| Crystal | System | Theory | Remark | Result |
|---|---|---|---|---|
| HCOO* on Ru(10-15) at an EtCp precoverage of 1.8 nm⁻² | 1.69 nm² cell | optB88-vdW//rev-vdW-DF2 | the same calculation in rev-vdW-DF2 missed its lab check on clean surfaces | formation energy (gas-phase references: H2O, CH4, H2) -0.19 eV |
| CHCHCHCCHCH adsorbed on Rh(100) | - | optB88-vdW//rev-vdW-DF2 | the same calculation in rev-vdW-DF2 missed its lab check | formation energy with CH4(g) and H2(g) as reference states 4.85 eV |
| Al/Ru-terminated RuAl(110) with adsorbed CHCHCHC | - | rev-vdW-DF2 | this method missed its lab check | formation energy with CH4(g) and H2(g) as reference states 3.97 eV |
| CHC(C)CHO adsorbed on the Ir(100) surface | - | optB88-vdW//rev-vdW-DF2 | the same calculation in rev-vdW-DF2 missed its lab check | formation energy (gas-phase references: CH4, H2O, H2) 4.89 eV |